Simulation summary

According to r2SCAN+SOC, SrSn3Se4 in Pm (remark: The undoped crystal's own electrons and holes change the coefficient by 10 μV/K or more up to 10¹⁸ per cm³ at 900 K, and the second set's often at heavier doping and lower temperature too. Those values hang on the gap, and on giving electrons and holes the same relaxation time. r2SCAN usually makes a gap too narrow. HSE06 gives these bands a gap of 0.83 eV) has a undoped conductivity over relaxation time (best conducting, 300 K) of 2.6e-06 ×10¹⁸ per Ω m s and a undoped conductivity over relaxation time (second, 300 K) of 2.2e-06 ×10¹⁸ per Ω m s.
At the HSE06+SOC level, GaGeS in R-3m, rhombohedral shows a undoped conductivity over relaxation time (a, 300 K) of 4.3e-06 ×10¹⁸ per Ω m s and a undoped conductivity over relaxation time (c, 300 K) of 2e-06 ×10¹⁸ per Ω m s.
According to HSE06+SOC, Ba2CaBi2 in Cmc21 has a undoped conductivity over relaxation time (600 K) of 0.00038 ×10¹⁸ per Ω m s and a undoped conductivity over relaxation time (900 K) of 0.015 ×10¹⁸ per Ω m s.
At the r2SCAN+SOC level, Ca3P2 in C2/m, monoclinic shows a undoped conductivity over relaxation time (best conducting, 900 K) of 6e-05 ×10¹⁸ per Ω m s, a undoped conductivity over relaxation time (second, 900 K) of 5.2e-05 ×10¹⁸ per Ω m s and a undoped conductivity over relaxation time (third, 900 K) of 2.4e-05 ×10¹⁸ per Ω m s.